DFT results

Q: What does PBEsol give for rhombohedral ordered Si₀.₂₅Ge₀.₇₅ in R3m?
A: The formation energy is 0.01 eV/atom.

Q: What does r2SCAN give for AuPd2In in P4/mmm?
A: The formation energy is -0.48 eV/atom.

Q: What does AM05 give for cubic NaNbF₆ (sodium hexafluoroniobate) in Fm3̄m?
A: The formation energy is -3.18 eV/atom.

Task: estimate the RPA@r2SCAN result for NbAl in Cmmm.
Answer: formation energy -0.33 eV/atom

Task: estimate the WC result for NiRh2Zn3 in P4/mmm.
Answer: formation energy -0.39 eV/atom

Task: estimate the SCAN result for tetragonal Zn₂La₃Ge in P4/mmm (remark: doubtful: it includes the strain energy of another functional's geometry).
Answer: formation energy -0.48 eV/atom

Q: What does rev-vdW-DF2 give for trigonal YCu₂ScO₄ in P3̄m1?
A: The formation energy is -2.53 eV/atom.

Task: estimate the OFR2 result for NbCu3 in I4/mmm.
Answer: formation energy 0.08 eV/atom

Q: What does PET-OMat-S (machine-learned potential) give for tetragonal ZnMgCa₂Cs₄As₄ in I4̄2m?
A: The formation energy is -0.69 eV/atom.

Q: What does RPA@r2SCAN give for trigonal TaZr₂C₃ in P3̄m1 (remark: doubtful: it includes the strain energy of another functional's geometry)?
A: The formation energy is -0.95 eV/atom.

Q: What does rSCAN give for rhombohedral AuCs₂H in R3̄m (remark: doubtful: it includes the strain energy of another functional's geometry)?
A: The formation energy is -0.23 eV/atom.

Task: estimate the TPSS result for YScAuAg in P4mm (remark: doubtful: it includes the strain energy of another functional's geometry).
Answer: formation energy -0.55 eV/atom